Computed values

Compound & Case & Theory & Remark & Lower bound on log10(r$_{uptake}$ on Ru(0001) / r$_{uptake}$ on SiO$_2$) at 250 °C & Lower bound on log10(r$_{uptake}$ on Ru(0001) / r$_{uptake}$ on SiO$_2$) at 350 °C & Upper bound on log10 of the uptake-rate ratio, Ru(0001) to SiO$_2$, at 250 °C & Upper bound on log10 of the uptake-rate ratio, Ru(0001) to SiO$_2$, at 350 °C \\
\hline
pair of bare Ru(0001) and, as its reference, amorphous SiO$_2$ with 4.1 OH/nm² & initial uptake of tricarbonyl(trimethylenemethane)ruthenium after the inhibitor benzenethiol (100 Pa; a full layer wherever it stays), under 10 Pa of precursor & transition-state theory on r²SCAN+rVV10 (no better than guessing on published processes) & this method missed its lab check on sticking probabilities; first steps on ideal surfaces, not a film's selectivity; one patch of a glass that a learned potential made; the limits are for a further step that takes 1 s or no time; the reference surface relaxed to a lower form; the slab has a lower form; this approach missed its lab check on selectivity; uptake on Ru(0001) is rough & -3.9 & -3.2 & -2.4 & 0.1 \\